1. tetragonal Ge1 Hf2 Pd2 (space group No. 127): r2SCAN meta-GGA Fermi-level density of states g(EF) in the presence of SOC 0.34 per eV per atom
2. orthorhombic Pd3 Sc1 Sn2 (space group No. 65): r2SCAN meta-GGA Fermi-level density of states g(EF) in the presence of SOC 0.40 per eV per atom
3. tetragonal Cl2 O5 Ra3 Tl2 (space group No. 139): r2SCAN meta-GGA Fermi-level density of states g(EF) in the presence of SOC 0.07 per eV per atom
4. Li7Pb2 (space group P-3m1): r2SCAN meta-GGA Fermi-level density of states g(EF) in the presence of SOC 0.20 per eV per atom
5. orthorhombic Au3 La1 Ni2 (space group No. 44): r2SCAN meta-GGA Fermi-level density of states g(EF) in the presence of SOC 0.25 per eV per atom
6. monoclinic ordered Y3GeTe1.5S0.5 (space group No. 12): r2SCAN+rVV10 Fermi-level density of states g(EF) in the presence of SOC 0.32 per eV per atom
7. monoclinic Ba20 O39 Ta8 (space group No. 5): r2SCAN meta-GGA Fermi-level density of states g(EF) in the presence of SOC 0.06 per eV per atom
8. cubic Ir1 Mg1 Ru1 Si1 (space group No. 216): r2SCAN meta-GGA Fermi-level density of states g(EF) in the presence of SOC 0.33 per eV per atom, cohesive energy per atom with spin-orbit coupling (SOC) 5.26 eV per atom
9. PaOICl (space group R3m): r2SCAN+rVV10 Fermi-level density of states g(EF) in the presence of SOC 0.10 per eV per atom
10. Ta2PtTe6 (space group C2/m): r2SCAN+rVV10 Fermi-level density of states g(EF) in the presence of SOC 0.22 per eV per atom
11. tetragonal Hf1 Mn1 Rh2 (space group No. 123): r2SCAN meta-GGA Fermi-level density of states g(EF) in the presence of SOC 0.25 per eV per atom, cohesive energy per atom with spin-orbit coupling (SOC) 5.77 eV per atom
12. Zr7Ir3 (space group P63mc): r2SCAN meta-GGA Fermi-level density of states g(EF) in the presence of SOC 0.83 per eV per atom, cohesive energy per atom with spin-orbit coupling (SOC) 6.49 eV per atom